Calculated properties

When tetragonal Mg2YCo2 [I4/mmm] is calculated with DFT (r2SCAN), the ΔEf is 0.11 eV per atom. When orthorhombic Cu2ZnSiS2Se2 [Fmm2] is calculated with DFT (r2SCAN), the ΔEf is -0.58 eV per atom. When IrTiCu6 [P4/mmm] is calculated with r2SCAN+SOC, the ΔEf is 0.08 eV per atom. When TaTiRh4Al6 [I4/mmm] is calculated with optB88-vdW, the ΔEf is -0.82 eV per atom.